Q: What does r2SCAN give for MgPb3Ga4O10 (magnesium lead gallium oxide) (space group P1)?
A: The Debye temperature from elastic constants is 300.1 K.

Task: estimate the rev-vdW-DF2 result for NbRuSi (niobium ruthenium silicide) (space group P-6m2).
Answer: D(E) averaged from about 0.2 eV below to about 0.2 eV above EF 0.535 states/eV per atom and average vF 5.305 10⁵ m/s